Computed values

| Crystal | Space group | Case | Functional | Remark | Result |
|---|---|---|---|---|---|
| amorphous indium gallium zinc oxide with an atomic ratio of In:Ga:Zn = 4:2:3 | - | O atom (neighbours Zn at 1.90 Å (which has 4 O), Zn at 1.95 Å (4 O), In at 2.00 Å (4 O); 2.76 Å from the defect) at an O vacancy holding one H (charge 0; as H on metal; the missing O was bonded to 3 In; nearest metals In at 2.0 Å, In at 2.0 Å, In at 2.3 Å, Zn at 2.8 Å and Zn at 3.0 Å) | HSE06 on r2SCAN geometries | a learned potential made the glass; it may ionize in a larger cell; this form is never the stable one in HSE06 | site-projected s spin magnetisation (PAW sphere) 0.004 electrons; p-orbital spin population in the atom's PAW sphere 0.064 electrons |
| OsAl intermetallic | Pm3̄m, no. 221 | platinum diffusion via vacancies, substitutional on the Al site, paired with an Al vacancy, chemical potentials limited by the elemental phases or spontaneous vacancy formation, competing compounds neglected | RPBE on r2SCAN geometries | the same calculation in r2SCAN missed its lab check; a lower, disordered structure isn't counted; an upper bound; diffusion in real samples may be far faster | activation energy of diffusion with equilibrium vacancies, Os-rich 5.37 eV; activation energy of diffusion with equilibrium vacancies, Al-rich 6.10 eV |
| fluorinated rutile SnO₂(110) (9.3 F/nm²) | - | ligand transfer F* + Si(CH3)4 → CH3* + SiF(CH3)3, which hands CH3 to a top Sn atom (originally bonded to 5 O and 1 F), A = 1.29 nm² per surface cell | HSE06-D3(BJ)//r2SCAN+rVV10 | r2SCAN+rVV10 missed its lab check on barriers; a higher saddle may lie on the way; a lower path may exist; sensitive to the slab's thickness | activation energy Ea, referenced to the adsorbed state 1.22 eV; transition-state energy relative to the separated reactants 0.73 eV; barrier for the reverse step, starting from the adsorbed products 1.55 eV |
| a-Hf₂Si₂O₅N₂ | - | reaction Si-N + H2 → Si-H + H-N of one molecule with one Si-N bond, for one 1.78 Å Si–N linkage singled out for a low-lying reaction product, its attacked Si joined to 3 O and 1 N and its outgoing N bridging 3 Si at 116° and 120° to the linkage | PBE0-D3(BJ) on r2SCAN+rVV10 geometries | barely checked against measurements; a learned potential made the glass; probably about 0.2 eV too low, to judge by coupled cluster on molecules; the search is unsure in glasses with a metal | TS energy (relative to the isolated molecule and bare glass) 1.51 eV; activation barrier ΔE‡ referenced to the molecule's most stable precursor state at the bond 1.24 eV |
| clean Ta(110) | - | ordered monolayer of the phosphonic acid C18H39O3P (R-PO(OH)2 → RPO3* + H2, R = octadecyl), packing density 4.35 molecules/nm², 1 per supercell | r2SCAN+rVV10 on rev-vdW-DF2 geometries | not checked against measurements | ΔE_rxn per molecule (vs uncoated surface + gas, negative if favourable) -5.52 eV; substrate work function before coating 5.01 eV |
| (101) face of alpha-cristobalite SiO₂ carrying 4.9 hydroxyls per square nanometre as single silanols | - | Co atom (in CoHS; bonded to S, and to 2 O of the surface) of the adsorbed product of the step O-Co(C5H5)* + H2S → O-Co(SH)* + CpH (earlier: CoCp2 binds at O-H and loses Cp as CpH), adsorbed at an areal density of 0.61/nm² | r2SCAN ΔSCF on r2SCAN+rVV10 geometries | not checked against measurements; the product may have lower forms; about the mean of a spin-split line; functionals disagree widely; less sure for a transition metal in a compound | initial-state part of the Co 2p3/2 shift (relative to Co bonded to 7 C in gaseous CoCp(CO)2) 0.39 eV |
| amorphous HfO₂ with an amorphous La₂O₃ overlayer | - | O vacancy (charge +1; spin moment 1 μB; 3.5 Å into the amorphous La2O3 from the interface; nearest its centre are O at 2.4 Å, La at 2.5 Å and La at 2.5 Å) in a stack | PBEsol on HSE06 geometries | atoms' shifts narrowly missed their lab check; one small model of the interface | defect-induced initial-state O 1s core-level shift for one atom 2.4 Å from the defect center 0.18 eV; defect-induced initial-state La 3d binding-energy shift for one atom 2.5 Å from the defect center (lower-valued of 2 site types at that distance) 0.14 eV; defect-induced La 3d core-level binding energy shift (initial-state approximation, single atom at 2.5 Å from the defect centre, higher-valued of 2 groups there) 0.26 eV; defect-induced initial-state La 3d core-level shift for one atom 2.7 Å from the defect center 0.19 eV; defect-induced initial-state O 1s core-level shift for one atom 2.7 Å from the defect center 0.13 eV; defect-induced initial-state La 3d core-level shift for one atom 2.8 Å from the defect center 0.06 eV |
| TiN(111) with NH adsorbed at 100% of the lattice positions that the next N atoms would occupy | - | Cl atom (in Cl3Si; bonded to Si; accepting 2 H bonds from N; one of 3 alike) of the adsorbed product of the step N-H* + SiCl4 → N-SiCl3* + HCl, adsorbed at an areal density of 1.08/nm² | r2SCAN ΔSCF on r2SCAN+rVV10 geometries | its lab check passed, but had no case like this; an idealized termination; the product may have lower forms | Cl 2p3/2 binding energy (referenced to the Fermi level, calibrated to one measured line) 200.58 eV |
| an O vacancy with added NH near the interface of monoclinic HfO2(001) on amorphous SiO2 | - | 0.7 Å into the monoclinic HfO2 from interface 1 | HSE06 | one site in one model; the passivant doesn't stay bonded at the defect; the defect moves or rebonds away from this site; includes a wider rearrangement of the stack; this method missed its lab check | CTL (+5/+4) relative to the m-HfO₂ VBM 0.73 eV |
| diamond cubic Si | - | substitutional zinc atom paired with a substitutional zinc atom (Zn_Si–Zn_Si), spin magnetic moments of 1 and 0 μB in charge states -1 and -2, respectively | r2SCAN | depends on the cell's size; such values missed their lab check | ΔE_rel at q = -1, initial geometry q = -2 0.02 eV; Huang–Rhys factor on the q = -1 potential energy surface, starting from the q = -2 structure 0.90; effective mode energy in charge state -1, one-dimensional -1/-2 configuration coordinate 25 meV; ΔE_rel at q = -2, initial geometry q = -1 0.03 eV; Huang–Rhys factor on the q = -2 potential energy surface, starting from the q = -1 structure 0.97; effective mode energy in charge state -2, one-dimensional -1/-2 configuration coordinate 26 meV |
| cubic La2O3 | Ia-3 | Mg on La's site, on the 8a site with 6 O neighbours at a mean 2.45 Å | DD-RSH-CAM | r2SCAN misplaces the host's 4f levels; the host's gap may be too wide; this method missed its lab check | trap level Et − Ev (+2/+1) 1.96 eV; trap depth Ec − Et (+2/+1) 4.25 eV; trap level Et − Ev (+1/-1) 2.31 eV; trap depth Ec − Et (+1/-1) 3.91 eV |
| amorphous indium gallium zinc oxide with an atomic ratio of In:Ga:Zn = 2:3:1 | - | O atom (neighbours Ga at 1.90 Å (which has 3 O), Zn at 1.94 Å (4 O), In at 2.13 Å (5 O); 1.94 Å from the defect) at an O vacancy (charge 0; the missing O was bonded to 2 In, 1 Ga and 1 Zn; nearest metals Ga at 1.6 Å, In at 1.7 Å, Zn at 2.1 Å, In at 2.5 Å and In at 3.5 Å), convolved with a 1 eV broadening function, energies calibrated on the observed peak of ZnO | r2SCAN with half a core hole | not checked against measurements; a learned potential made the glass | oxygen K-edge photoabsorption cross section at peak 1 of 4 1.02 Mb; oxygen K-edge photoabsorption cross section at peak 2 of 4 1.00 Mb; σ_abs at the 3rd of 4 O K-edge peaks 0.63 Mb; O K-edge NEXAFS peak height (absolute cross section, 4th of 4 peaks) 0.40 Mb |